First-principles data

1. NaLiTaNbO$_{6}$ (space group R3): SevenNet-0 (machine-learned potential) Hill-averaged shear modulus G$_{H}$ 49.98 GPa, polycrystalline Young's modulus (Hill) 128.0 GPa, C$_{11}$ 167.9 GPa, C$_{12}$ 50.65 GPa, C$_{13}$ 62.43 GPa, C$_{33}$ 191.8 GPa
2. InGa$_{5}$P$_{6}$ (space group P3m1): SevenNet-l3i5+D3(BJ) (machine-learned potential) Hill-averaged shear modulus G$_{H}$ 35.72 GPa, polycrystalline Young's modulus (Hill) 92.22 GPa, C$_{11}$ 121.4 GPa, C$_{12}$ 48.76 GPa, C$_{13}$ 41.65 GPa, C$_{33}$ 156.9 GPa
3. NaLiSr$_{6}$Ir$_{2}$O$_{12}$ (space group R32): MACE-MPA-0 (machine-learned potential) Hill-averaged shear modulus G$_{H}$ 45.26 GPa, polycrystalline Young's modulus (Hill) 117.0 GPa, Γ-point frequency of the computational cell's topmost phonon branch 603.7 1/cm, ΔE$_{mix}$ vs. R-3c LiSr$_{3}$IrO$_{6}$ and R-3c NaSr$_{3}$IrO$_{6}$ 1.023 meV atom⁻¹, polycrystalline Poisson's ratio ν (Hill average) 0.293, aggregate compressional wave velocity V$_{P}$ 5.086 km s⁻¹
4. ordered Sn$_{0.75}$Si$_{0.25}$ (space group P-4m2): DFT (PBEsol) Hill-averaged shear modulus G$_{H}$ 27.06 GPa, polycrystalline Young's modulus (Hill) 68.66 GPa, mixing enthalpy (reference states: Si and Sn, both in space group Fd-3m) 102.2 meV atom⁻¹, polycrystalline Poisson's ratio ν (Hill average) 0.269, aggregate compressional wave velocity V$_{P}$ 4.058 km s⁻¹, transverse sound velocity v$_{t}$ of the polycrystalline aggregate 2.283 km s⁻¹
5. KNa$_{5}$Au$_{2}$O$_{2}$ (space group I4/mmm): MACE-MPA-0 (machine-learned potential) Hill-averaged shear modulus G$_{H}$ 19.52 GPa, polycrystalline Young's modulus (Hill) 48.84 GPa, Γ-point frequency of the computational cell's topmost phonon branch 297.1 1/cm
6. InGaAl2As2Sb2 (space group Fmm2): PET-OMAD-S (machine-learned potential) Hill-averaged shear modulus G$_{H}$ 27.90 GPa, polycrystalline Young's modulus (Hill) 71.45 GPa, Γ-point frequency of the computational cell's topmost phonon branch 327.4 1/cm, ΔE$_{mix}$ vs. Pmm2 GaAlAsSb and Pmm2 InAlAsSb -0.944 meV atom⁻¹
7. ordered Cd$_{0.2}$Hg$_{0.8}$Te (space group I-4m2): SevenNet-l3i5 (machine-learned potential) Hill-averaged shear modulus G$_{H}$ 12.02 GPa, polycrystalline Young's modulus (Hill) 32.21 GPa, C$_{11}$ 53.68 GPa, C$_{12}$ 18.07 GPa, C$_{13}$ 29.19 GPa, C$_{33}$ 42.39 GPa; vs expt.: Cd0.2Hg0.8Te (alloy, F-43m): Young's modulus = 48.1 GPa (single crystal, (111) face, Bridgman-grown)
8. Ga$_{8}$AlInAs$_{10}$ (space group P-4): GFN1-xTB (tight binding) Hill-averaged shear modulus G$_{H}$ 25.85 GPa, polycrystalline Young's modulus (Hill) 67.55 GPa, Γ-point frequency of the computational cell's topmost phonon branch 312.0 1/cm, ΔE$_{mix}$ vs. I-4 Ga$_{4}$AlAs$_{5}$ and I-4 Ga$_{4}$InAs$_{5}$ -5.030 meV atom⁻¹
9. MgZnInAl$_{3}$O$_{8}$ (space group Cm): MACE-MPA-0 (machine-learned potential) Hill-averaged shear modulus G$_{H}$ 69.95 GPa, polycrystalline Young's modulus (Hill) 184.9 GPa, Γ-point frequency of the computational cell's topmost phonon branch 672.3 1/cm, ΔE$_{mix}$ vs. Cm Mg$_{2}$InAl$_{3}$O$_{8}$ and Cm Zn$_{2}$InAl$_{3}$O$_{8}$ -1.053 meV atom⁻¹, polycrystalline Poisson's ratio ν (Hill average) 0.321, aggregate compressional wave velocity V$_{P}$ 7.638 km s⁻¹
10. ordered Hf$_{0.5}$Ti$_{0.5}$Cl$_{4}$ (space group P2): PET-MAD-S 1.6+D3(BJ) (machine-learned potential) Hill-averaged shear modulus G$_{H}$ 8.17 GPa, polycrystalline Young's modulus (Hill) 20.34 GPa
11. Mg$_{2}$CdHg$_{3}$Te$_{6}$ (space group C2): PET-MAD-S 1.6+D3(BJ) (machine-learned potential) Hill-averaged shear modulus G$_{H}$ 10.46 GPa, polycrystalline Young's modulus (Hill) 28.88 GPa, Γ-point frequency of the computational cell's topmost phonon branch 264.9 1/cm, ΔE$_{mix}$ vs. I-4m2 MgHg$_{2}$Te$_{3}$ and I-4m2 MgCd$_{2}$Te$_{3}$ -0.087 meV atom⁻¹, polycrystalline Poisson's ratio ν (Hill average) 0.380, aggregate compressional wave velocity V$_{P}$ 2.958 km s⁻¹
12. Rh$_{2}$Co$_{7}$Ag$_{3}$ (space group P3m1): MACE-MPA-0 (machine-learned potential) Hill-averaged shear modulus G$_{H}$ 60.54 GPa, polycrystalline Young's modulus (Hill) 161.2 GPa, C$_{11}$ 282.5 GPa, C$_{12}$ 138.7 GPa, C$_{13}$ 85.22 GPa, C$_{33}$ 261.0 GPa
13. K4SeTe (space group R-3m): MACE-MPA-0 (machine-learned potential) Hill-averaged shear modulus G$_{H}$ 6.58 GPa, polycrystalline Young's modulus (Hill) 16.60 GPa, C$_{11}$ 17.63 GPa, C$_{12}$ 6.73 GPa, C$_{13}$ 8.34 GPa, C$_{33}$ 24.18 GPa
14. AgCuAl$_{2}$ (space group Imm2): PET-MAD-S 1.6 (machine-learned potential) Hill-averaged shear modulus G$_{H}$ 41.10 GPa, polycrystalline Young's modulus (Hill) 108.2 GPa, polycrystalline Poisson's ratio ν (Hill average) 0.317, aggregate compressional wave velocity V$_{P}$ 4.955 km s⁻¹, transverse sound velocity v$_{t}$ of the polycrystalline aggregate 2.567 km s⁻¹, elastic-constant Debye temperature T$_{D}$ 346.9 K
15. YScN2 (space group P4/nmm): DFT (PBE) Hill-averaged shear modulus G$_{H}$ 129.7 GPa, polycrystalline Young's modulus (Hill) 310.2 GPa, C$_{11}$ 345.9 GPa, C$_{12}$ 75.64 GPa, C$_{13}$ 87.46 GPa, C$_{33}$ 334.9 GPa
16. ordered ZnSe$_{0.5}$Te$_{0.5}$ (space group P-4m2): SevenNet-l3i5 (machine-learned potential) Hill-averaged shear modulus G$_{H}$ 20.64 GPa, polycrystalline Young's modulus (Hill) 54.64 GPa, C$_{11}$ 84.39 GPa, C$_{12}$ 27.71 GPa, C$_{13}$ 43.83 GPa, C$_{33}$ 65.71 GPa
17. Mg$_{12}$As$_{6}$BiP (space group R-3m): PET-OMAD-S (machine-learned potential) Hill-averaged shear modulus G$_{H}$ 29.69 GPa, polycrystalline Young's modulus (Hill) 73.94 GPa, C$_{11}$ 89.91 GPa, C$_{12}$ 28.29 GPa, C$_{13}$ 29.68 GPa, C$_{33}$ 80.37 GPa
18. Y$_{3}$ScGaInN$_{6}$ (space group Cm): PET-MAD-S 1.6 (machine-learned potential) Hill-averaged shear modulus G$_{H}$ 52.46 GPa, polycrystalline Young's modulus (Hill) 142.1 GPa, Γ-point frequency of the computational cell's topmost phonon branch 614.3 1/cm, polycrystalline Poisson's ratio ν (Hill average) 0.354, aggregate compressional wave velocity V$_{P}$ 6.147 km s⁻¹, transverse sound velocity v$_{t}$ of the polycrystalline aggregate 2.918 km s⁻¹
19. NiAg$_{2}$Cu$_{3}$ (space group C2/m): PET-OMat-S (machine-learned potential) Hill-averaged shear modulus G$_{H}$ 38.82 GPa, polycrystalline Young's modulus (Hill) 105.8 GPa, polycrystalline Poisson's ratio ν (Hill average) 0.362, aggregate compressional wave velocity V$_{P}$ 4.360 km s⁻¹, transverse sound velocity v$_{t}$ of the polycrystalline aggregate 2.027 km s⁻¹, elastic-constant Debye temperature T$_{D}$ 284.6 K
20. double perovskite Cs$_{2}$AgInBr$_{6}$ (space group Fm-3m): MACE-MPA-0 (machine-learned potential) (remark: doubtful: the cell is unstable against strain in DFT) Hill-averaged shear modulus G$_{H}$ 8.99 GPa, polycrystalline Young's modulus (Hill) 23.63 GPa, C$_{11}$ 33.41 GPa, C$_{12}$ 15.09 GPa, C$_{44}$ 8.88 GPa, polycrystalline Poisson's ratio ν (Hill average) 0.314
21. ordered Mg$_{0.8}$Zn$_{0.2}$O (space group Immm): MACE-MPA-0 (machine-learned potential) Hill-averaged shear modulus G$_{H}$ 99.81 GPa, polycrystalline Young's modulus (Hill) 245.8 GPa, polycrystalline Poisson's ratio ν (Hill average) 0.232, aggregate compressional wave velocity V$_{P}$ 8.316 km s⁻¹, transverse sound velocity v$_{t}$ of the polycrystalline aggregate 4.915 km s⁻¹, elastic-constant Debye temperature T$_{D}$ 758.8 K
22. Bi2Sb2Se3S3 (space group Pm): PET-MAD-S 1.6+D3(BJ) (machine-learned potential) Hill-averaged shear modulus G$_{H}$ 21.08 GPa, polycrystalline Young's modulus (Hill) 53.19 GPa, Γ-point frequency of the computational cell's topmost phonon branch 261.6 1/cm, polycrystalline Poisson's ratio ν (Hill average) 0.262
23. rock-salt LiCl: DFT (PBEsol) Hill-averaged shear modulus G$_{H}$ 23.73 GPa, polycrystalline Young's modulus (Hill) 58.09 GPa, C$_{11}$ 63.48 GPa, C$_{12}$ 20.89 GPa, C$_{44}$ 25.50 GPa, polycrystalline Poisson's ratio ν (Hill average) 0.224; vs expt.: shear modulus = 19.23 GPa (rock salt, 295 K, Hill average of single-crystal constants, ultrasonic pulse), Young's modulus = 47.97 GPa (NaCl structure, polycrystal, 298 K, Voigt-Reuss-Hill average of single-crystal constants, from single-crystal elastic constants), C11 = 49.3 GPa (cubic, 298 K), C12 = 22.7 GPa (NaCl structure, single crystal, 4.2 K, adiabatic), C44 = 24.95 GPa (single crystal, 295 K), Poisson's ratio = 0.248 (NaCl structure, polycrystal, 298 K, Voigt-Reuss-Hill average of single-crystal constants, from single-crystal elastic constants)
24. ordered ZnTe$_{0.75}$Se$_{0.25}$ (space group P-43m): MACE-MPA-0 (machine-learned potential) Hill-averaged shear modulus G$_{H}$ 21.19 GPa, polycrystalline Young's modulus (Hill) 55.34 GPa, C$_{11}$ 64.83 GPa, C$_{12}$ 38.95 GPa, C$_{44}$ 29.49 GPa, polycrystalline Poisson's ratio ν (Hill average) 0.306